DFT results

| formula | symmetry | method | refractive index at long wavelengths | electronic permittivity | refractive index at 589 nm | birefringence at long wavelengths | birefringence at 589 nm | onset of direct absorption at 1 per μm [eV] |
|---|---|---|---|---|---|---|---|---|
| triclinic La4NiCo3O12 | P-1, #2 | r2SCAN+U shifted to the HSE06 gap | 2.63 | 6.94 | 3.50 | 0.176 | 0.702 | 2.04 |